With PBEsol on HSE06 geometries, we obtain for interstitial Au in beta-Si3N4 [P63/m] (charge 0, spin 1/2, about C3h symmetry, nucleus: Si with 4 N at 1.72 to 1.75 Å, 3.09 Å from the atom with the most spin, mean of 6 alike) a net spin on the atom (in its Voronoi cell) of 0.003 electrons.
With r2SCAN on HSE06 geometries, we obtain for a Sc interstitial (Sc_i) in Si-I (charge +2, spin 1/2, about C3v symmetry, nucleus: Si with 4 Si at 2.35 Å, 5.97 Å from the atom with the most spin, mean of 3 alike) a net spin on the atom (in its Voronoi cell) of 0.006 electrons.